Computed values

Formula, Space group, Theory, Result
cubic Rb3AsS4 (rubidium thioarsenate), No. 217, DFT-r2SCAN, volume 32 Å³ per atom
orthorhombic GaAsS3, No. 36, DFT-HSE06, calculated least direct gap 2.19 eV